CN3Y8 (space group R-3m), (0001) facet by r²SCAN+rVV10 -> surface energy 1.19 J m⁻²
kesterite Ag2GeS4Zn, (112) facet by r2SCAN -> surface energy 0.53 J m⁻²
strontium yttrium scandium telluride (SrYScTe4) (space group P2/m), (001) facet by r2SCAN -> surface energy 0.44 J m⁻²
As4Ga4HgS (space group I-4), (101) facet by r²SCAN+rVV10 -> surface energy 0.71 J m⁻²
Sc2Te (space group Pnma), (001) surface by r²SCAN+rVV10 -> surface energy 1.15 J m⁻²
Sc-Tc-Bi compound Sc6TcBi2 (space group P-62m), (11-20) facet by r2SCAN -> surface energy 1.03 J m⁻²
Mg3V2O8 (magnesium orthovanadate) (space group Cmce), (110) facet by r2SCAN -> surface energy 1.03 J m⁻²
Hg2Se3TeZn2 (space group C2), (100) facet by r²SCAN+rVV10 -> surface energy 0.41 J m⁻²
Sc4Pd2In5 (space group P2/m), (10-2) surface by r2SCAN -> surface energy 1.14 J m⁻²
strontium vanadium sulfide (SrVS3) (space group Cmc21), (100) facet by r2SCAN -> surface energy 0.26 J m⁻²
wurtzite boron monophosphide, (21-30) facet by r²SCAN+rVV10 -> surface energy 1.94 J m⁻²
Au-Hf-In compound Au2HfIn (space group Fm-3m), (331) facet by r2SCAN -> surface energy 1.05 J m⁻²
Ni-Sn compound Ni7Sn8 (space group P2/m), (10-2) facet, spin polarization neglected by r2SCAN -> surface energy 1.05 J m⁻²
niobium nickel silicide (Nb2NiSi2) (space group P4/mbm), (211) facet, spin polarization neglected by r2SCAN -> surface energy 1.95 J m⁻²
hafnium titanium oxide (Hf2TiO6) (space group Pbcn), (210) facet by r²SCAN+rVV10 (remark: perhaps lowered by a distortion) -> surface energy 1.65 J m⁻²
copper indium gallium sulfide (Cu2InGaS4) (space group I-4), (112) facet by r2SCAN (remark: may be polar) -> surface energy 0.68 J m⁻²